DFT results

[a collision-limit estimate on r2SCAN-D4//PBE0-D3(BJ)] gas-phase reaction SiCl3(NC4H8) → SiCl3 + NC4H8, NC4H8: pyrrolidino (remark: not checked against measurements): log₁₀ of the upper-bound high-pressure-limit rate coefficient in s⁻¹ at 200 °C = -20.7, log₁₀ of the upper-bound high-pressure-limit rate coefficient in s⁻¹ at 300 °C = -13.6, log₁₀ of the upper-bound high-pressure-limit rate coefficient in s⁻¹ at 400 °C = -8.7
[a collision-limit estimate on ωB97M-V//PBE0-D3(BJ)] the gas-phase reaction AlF3(thf) → AlF3 + THF, thf: tetrahydrofuran (remark: not checked against measurements): log₁₀ of the upper-bound high-pressure-limit rate coefficient in s⁻¹ at 200 °C = -0.1, log₁₀ of the upper-bound high-pressure-limit rate coefficient in s⁻¹ at 300 °C = 3.0, log₁₀ of the upper-bound high-pressure-limit rate coefficient in s⁻¹ at 400 °C = 5.1
[a collision-limit estimate on ωB97M(2)//PBE0-D3(BJ)] gas-phase reaction LuI3 → LuI2 + I (remark: not checked against measurements): log₁₀ of the upper-bound high-pressure-limit rate coefficient in s⁻¹ at 200 °C = -22.7, log₁₀ of the upper-bound high-pressure-limit rate coefficient in s⁻¹ at 300 °C = -15.7, log₁₀ of the upper-bound high-pressure-limit rate coefficient in s⁻¹ at 400 °C = -10.8
[a collision-limit estimate on ωB97M(2)//PBE0-D3(BJ)] gas-phase reaction [ZnHCl]2 → 2 ZnHCl (remark: not checked against measurements): log₁₀ of the upper-bound high-pressure-limit rate coefficient in s⁻¹ at 200 °C = 8.2, log₁₀ of the upper-bound high-pressure-limit rate coefficient in s⁻¹ at 300 °C = 9.6, log₁₀ of the upper-bound high-pressure-limit rate coefficient in s⁻¹ at 400 °C = 10.6
[a collision-limit estimate on ωB97M(2)//PBE0-D3(BJ)] gas-phase reaction GeH3(NH2) → GeH2(NH2) + H (remark: not checked against measurements): log₁₀ of the upper-bound high-pressure-limit rate coefficient in s⁻¹ at 200 °C = -21.1, log₁₀ of the upper-bound high-pressure-limit rate coefficient in s⁻¹ at 300 °C = -14.5, log₁₀ of the upper-bound high-pressure-limit rate coefficient in s⁻¹ at 400 °C = -9.9
[a collision-limit estimate on ωB97M(2)//PBE0-D3(BJ)] the gas-phase reaction SiH3(NsBu2) → SiH3 + NsBu2 (remark: not checked against measurements): log₁₀ of the upper-bound high-pressure-limit rate coefficient in s⁻¹ at 200 °C = -21.6, log₁₀ of the upper-bound high-pressure-limit rate coefficient in s⁻¹ at 300 °C = -14.5, log₁₀ of the upper-bound high-pressure-limit rate coefficient in s⁻¹ at 400 °C = -9.6
[a collision-limit estimate on CCSD(T)//PBE0-D3(BJ)] gas-phase reaction Ru(CO)4(PH3) → Ru(CO)3(PH3) + CO (remark: not checked against measurements): log₁₀ of the upper-bound high-pressure-limit rate coefficient in s⁻¹ at 200 °C = 4.0, log₁₀ of the upper-bound high-pressure-limit rate coefficient in s⁻¹ at 300 °C = 6.4, log₁₀ of the upper-bound high-pressure-limit rate coefficient in s⁻¹ at 400 °C = 8.1
[a collision-limit estimate on PBE0-D3(BJ)] gas-phase reaction Sn(NMe2)2(OiPr)2 → Sn(NMe2)(OiPr)2 + NMe2 (remark: not checked against measurements): log₁₀ of the upper-bound high-pressure-limit rate coefficient in s⁻¹ at 200 °C = -3.0, log₁₀ of the upper-bound high-pressure-limit rate coefficient in s⁻¹ at 300 °C = 1.2, log₁₀ of the upper-bound high-pressure-limit rate coefficient in s⁻¹ at 400 °C = 4.1
[a collision-limit estimate on CCSD(T)//PBE0-D3(BJ)] gas-phase reaction [AlCl2(OAc)]2 → 2 AlCl2(OAc) (remark: not checked against measurements): log₁₀ of the upper-bound high-pressure-limit rate coefficient in s⁻¹ at 200 °C = 3.7, log₁₀ of the upper-bound high-pressure-limit rate coefficient in s⁻¹ at 300 °C = 6.6, log₁₀ of the upper-bound high-pressure-limit rate coefficient in s⁻¹ at 400 °C = 8.6
[a collision-limit estimate on ωB97M-V//PBE0-D3(BJ)] the gas-phase reaction Ta(SiH3)F4 → Ta(SiH3)F3 + F (remark: not checked against measurements): log₁₀ of the upper-bound high-pressure-limit rate coefficient in s⁻¹ at 200 °C = -45.0, log₁₀ of the upper-bound high-pressure-limit rate coefficient in s⁻¹ at 300 °C = -34.0, log₁₀ of the upper-bound high-pressure-limit rate coefficient in s⁻¹ at 400 °C = -26.3
[a collision-limit estimate on CCSD(T)//PBE0-D3(BJ)] the gas-phase reaction NbF5(NCMe) → NbF5 + MeCN, NCMe: acetonitrile (remark: not checked against measurements): log₁₀ of the upper-bound high-pressure-limit rate coefficient in s⁻¹ at 200 °C = 8.2, log₁₀ of the upper-bound high-pressure-limit rate coefficient in s⁻¹ at 300 °C = 9.8, log₁₀ of the upper-bound high-pressure-limit rate coefficient in s⁻¹ at 400 °C = 11.0
[a collision-limit estimate on ωB97M(2)//PBE0-D3(BJ)] gas-phase reaction SnMe3 → SnMe2 + Me (remark: not checked against measurements): log₁₀ of the upper-bound high-pressure-limit rate coefficient in s⁻¹ at 200 °C = -1.0, log₁₀ of the upper-bound high-pressure-limit rate coefficient in s⁻¹ at 300 °C = 2.3, log₁₀ of the upper-bound high-pressure-limit rate coefficient in s⁻¹ at 400 °C = 4.6
[a collision-limit estimate on PBE0-D3(BJ)] the gas-phase reaction Rh(acac)(cod) → Rh(acac) + cod, acac: acetylacetonato, cod: 1,5-cyclooctadiene (remark: not checked against measurements; a ground state's spin is unsure): log₁₀ of the upper-bound high-pressure-limit rate coefficient in s⁻¹ at 200 °C = -19.9, log₁₀ of the upper-bound high-pressure-limit rate coefficient in s⁻¹ at 300 °C = -12.8, log₁₀ of the upper-bound high-pressure-limit rate coefficient in s⁻¹ at 400 °C = -7.8
[a collision-limit estimate on r2SCAN-D4//PBE0-D3(BJ)] gas-phase reaction SiMe3(dmae) → SiMe3 + dmae, dmae: 2-dimethylaminoethoxo (remark: not checked against measurements): log₁₀ of the upper-bound high-pressure-limit rate coefficient in s⁻¹ at 200 °C = -27.6, log₁₀ of the upper-bound high-pressure-limit rate coefficient in s⁻¹ at 300 °C = -19.2, log₁₀ of the upper-bound high-pressure-limit rate coefficient in s⁻¹ at 400 °C = -13.3
[a collision-limit estimate on ωB97M(2)//PBE0-D3(BJ)] gas-phase reaction MnCp(CO)2(NH3) → MnCp(CO)(NH3) + CO (remark: not checked against measurements; far from the other functionals; a ground state's spin is unsure): log₁₀ of the upper-bound high-pressure-limit rate coefficient in s⁻¹ at 200 °C = -9.4, log₁₀ of the upper-bound high-pressure-limit rate coefficient in s⁻¹ at 300 °C = -4.4, log₁₀ of the upper-bound high-pressure-limit rate coefficient in s⁻¹ at 400 °C = -0.9
[a collision-limit estimate on ωB97M(2)//PBE0-D3(BJ)] gas-phase reaction SiHF3 → SiHF2 + F (remark: not checked against measurements): log₁₀ of the upper-bound high-pressure-limit rate coefficient in s⁻¹ at 200 °C = -56.7, log₁₀ of the upper-bound high-pressure-limit rate coefficient in s⁻¹ at 300 °C = -43.7, log₁₀ of the upper-bound high-pressure-limit rate coefficient in s⁻¹ at 400 °C = -34.5